Computed values

[PBEsol] Ba2TiTaO6 in No. 225: density = 7.554 g/cm³, mean distance to the nearest neighbour = 2.186 Å, lattice constant a = 8.078 Å, mean distance from the Ba site to its 8 nearest neighbours = 2.856 Å
[r2SCAN] Ba2LaSbO6 in No. 225: density = 6.439 g/cm³, mean distance to the nearest neighbour = 2.241 Å, lattice constant a = 8.668 Å, shortest distance from La to another atom = 2.344 Å
[PBEsol] K2TaNbO6 in No. 123: density = 5.872 g/cm³, mean distance to the nearest neighbour = 2.158 Å, lattice constant a = 5.638 Å, lattice constant c = 3.986 Å, mean distance from the K site to its 4 nearest neighbours = 2.819 Å
[PBE] ZnCdCu2F8 in No. 66: density = 5.270 g/cm³, mean distance to the nearest neighbour = 1.980 Å, lattice constant a = 7.444 Å, lattice constant b = 10.24 Å, lattice constant c = 7.557 Å